- hexagonal HSi3Y5 [P6_3/mcm, No. 193], after r2SCAN structural relaxation: r2SCAN+SOC (remark: a lower, magnetic state may exist) mean Fermi velocity vF 2.95 ×10⁵ m/s
- cubic indium phosphide InP [F-43m, No. 216], stretched along [100] with all other stress components relaxed to a constant 2 GPa hydrostatic tension, stress and strain in excess of their hydrostatic values: r2SCAN meta-GGA transverse strain ε⊥ orthogonal to [010] and the load under an applied tensile strain of 15% -3.8 %, transverse strain ε⊥ orthogonal to [010] and the load under an applied tensile strain of 17.5% -4.1 %, transverse strain ε⊥ orthogonal to [010] and the load under an applied tensile strain of 20% -4.5 %, transverse strain ε⊥ orthogonal to [010] and the load under an applied tensile strain of 22.5% -4.7 %, transverse strain ε⊥ orthogonal to [010] and the load under an applied tensile strain of 25% -4.9 %, transverse strain ε⊥ orthogonal to [010] and the load under an applied tensile strain of 27.5% -5.1 %